{"formula": "SrThBr6", "sg": "R-3", "case": "on the lattice of SrThCl6", "xc": "r²SCAN0", "calculated band gap [eV]": 6.48}
{"formula": "AlCuO₆Sn₂", "sg": "R3", "case": "pressurized to 8 GPa", "xc": "HSE06", "remark": "doubtful", "calculated band gap [eV]": 1.23}